Compound, Symmetry, Functional, Mean interatomic distance between gold and its 12 nearest neighbouring atoms [Å], Mean interatomic distance between silver and its 12 nearest neighbouring atoms [Å]
Ag4AuSn, C2, r²SCAN, 2.956, 2.956